Calculations on cobalt at the (11-23)[1-100] symmetric tilt grain boundary in hcp ruthenium (lowest-energy site, one solute atom per 0.83 nm²) with r²SCAN yield a shortest Co-Ru distance from the solute of 2.42 Å, an atoms-in-molecules (AIM) charge of the Co solute atom of 0.21 e, a magnetic moment of the Co solute (Hirshfeld) of 1.76 Bohr magnetons and a volume of the Voronoi polyhedron around the Co solute of 13.8 Å^3.